Computed values

## Hf3Pd2Al7 in R-3m
r2SCAN meta-GGA results
states at Fermi level with spin-orbit coupling: 0.26 per eV per atom